triclinic AlGa3Te6 (space group No. 1)
functional: DFT-PBEsol
computed energy gap: 0.2 eV

rhombohedral ZrSHCl (space group No. 160)
functional: HSE06+D3(BJ)
computed energy gap: 3.0 eV

tetragonal BeZnO2 (space group No. 122)
functional: SCAN+rVV10
computed energy gap: 3.3 eV

tetragonal Ba4CuZn (space group No. 123)
functional: hybrid DFT (HSE06)
computed energy gap: 0.0 eV

trigonal Pb2TeCl2 (space group No. 164)
functional: HSEsol
computed energy gap: 2.0 eV

RbTlCuAuI4 (space group C2)
functional: HSE12s
computed energy gap: 3.8 eV

LaIn2O4I (space group P4/mmm)
functional: DFT (r2SCAN)
computed energy gap: 0.4 eV

hexagonal TaSnSe2 (space group No. 187), ε_[1-100] = -2.25%, uniaxial
functional: hybrid DFT (HSE06)
computed energy gap: 0.0 eV

tetragonal Hf2TiNi (space group No. 99)
functional: HSEsol
computed energy gap: 0.0 eV

trigonal K4SeSO6 (space group No. 156), (0001) biaxial strain, ε = -3%
functional: HISS
computed energy gap: 6.5 eV

tetragonal LiZn2GaS4 (space group No. 121), under an applied pressure of 5 GPa
functional: SOGGA
computed energy gap: 2.8 eV

rhombohedral SnGe2Si7 (space group No. 160)
functional: hybrid DFT (HSE06)
computed energy gap: 0.5 eV